Computed values

formula & symmetry & method & remark & mixing enthalpy with respect to I4/m ZnTe and I4/m CdTe [meV per atom] \\
\hline
ZnCd3Te4 & P1 & optB88-vdW & doubtful: it includes the strain energy of another functional's geometry & 3.594 \\
Cd5Zn3Te8 & #1 & SOGGA & doubtful: it includes the strain energy of another functional's geometry & 9.266 \\
Cd3Zn5Te8 & #1 & HSE06 & doubtful: it includes the strain energy of another functional's geometry & 9.849 \\